Calculated properties

amorphous SiO2 surface with an OH density of 4.1 nm⁻², bis(ethylcyclopentadienyl)ruthenium adsorbed on a full inhibitor layer of benzotriazole (bound by benzotriazole + OH* → C6H4N3* + H2O; 2.1 per nm²), less one molecule per cell,, cell footprint 1.45 nm² / ωB97M-V//r²SCAN+rVV10 (remark: not checked against measurements; a better pose may have been missed; one patch of a glass that a learned potential made; the reference layer relaxed to a lower form; the slab has a lower form) / molecular adsorption energy (negative if bound): -1.01 eV
Ru(0001)-(2×2)-O (0.25 ML, hcp sites), tricarbonyl(trimethylenemethane)ruthenium adsorbed, cell footprint 1.01 nm² / RPBE//r²SCAN+rVV10 (remark: not checked against measurements) / molecular adsorption energy (negative if bound): -0.12 eV
amorphous Si3N4 with 4.3×10¹⁴ cm⁻² NH2 and 4.3×10¹⁴ cm⁻² NH, RuO4 adsorbed on a full inhibitor layer of benzotriazole (bound by benzotriazole + NH2* → C6H4N3* + NH3; 3.4 per nm²), cell footprint 1.16 nm² / optB88-vdW//r²SCAN+rVV10 (remark: not checked against measurements; one patch of a glass that a learned potential made; the slab has a lower form) / molecular adsorption energy (negative if bound): -0.78 eV
amorphous Al2O3 with 7.2 OH per nm², Mo(CO)6 adsorbed on a full inhibitor layer of butanoic acid (bound by nPrCOOH + OH* → C4H7O2* + H2O; 4.5 per nm²), 1.11 nm² cell / rev-vdW-DF2//r²SCAN+rVV10 (remark: not checked against measurements; one patch of a glass that a learned potential made; the slab has a lower form) / molecular adsorption energy (negative if bound): -0.42 eV
clean tungsten (110) surface, tricarbonyl(trimethylenemethane)ruthenium adsorbed on a full inhibitor layer of aniline (bound by aniline → C6H6N* + ½ H2; 2.0 per nm²), cell footprint 1.48 nm² / rev-vdW-DF2//r²SCAN+rVV10 (remark: not checked against measurements; the adsorbed molecule has taken so much charge that it has all but reacted) / molecular adsorption energy (negative if bound): -4.49 eV